Computed values

| Compound | Case | Method | Remark | Result |
|---|---|---|---|---|
| amorphous InGaZnO4 | Zn atom (bonded to 5 O; 3.00 Å from the defect) at interstitial H (charge -1; as H on metal; nearest metals In at 1.8 Å, In at 2.0 Å, Ga at 2.7 Å, Zn at 2.7 Å and Zn at 3.0 Å) | LAK on r²SCAN geometries | such values missed their lab check; a learned potential made the glass; usually not the lowest form at this charge; includes a lasting rearrangement of the glass | C_Q(⁶⁷Zn) 30.3 MHz |
| Si36O75H6 model of amorphous SiO2 with a 1:6 OH-to-Si ratio | one CH4 molecule, at one cell's bottleneck, in a ring of 10 Si and 10 O atoms, centred 0.72 Å from the nearest atom of the undisturbed glass, closest contact H to H 1.77 Å | transition-state theory on r²SCAN+rVV10 | not checked against measurements; the glass is a bond-switching model; uncertain by an order of magnitude or more; a real film may be far more permeable | cell-specific log10 permeability (mol/(m s Pa), dilute gas, T = 25 °C) -52.8; cell-specific log10 permeability (mol/(m s Pa), dilute gas, T = 200 °C) -38.9; cell-specific log10 permeability (mol/(m s Pa), dilute gas, T = 400 °C) -31.9 |
| isolated H⁰–W⁰ atom pair | lowest electronic state found, relative to the separate atoms | scalar-relativistic CCSD(T) | not checked against measurements | interaction energy at a separation of 0.07 Å 8085.5 eV; interaction energy at a separation of 0.1 Å 4607.1 eV; interaction energy at a separation of 0.125 Å 3157.6 eV; interaction energy at a separation of 0.15 Å 2265.1 eV; interaction energy at a separation of 0.2 Å 1260.9 eV; interaction energy at a separation of 0.25 Å 762.9 eV |
| isolated O⁰–Ag⁰ atom pair | lowest electronic state found, classical scattering by the repulsive part of the potential, by centre-of-mass energy | scalar-relativistic r²SCAN | not checked against measurements | diffusion cross section at 100 eV 2.76 Å²; diffusion cross section at 300 eV 1.64 Å²; diffusion cross section at 1000 eV 0.841 Å²; diffusion cross section at 3000 eV 0.385 Å² |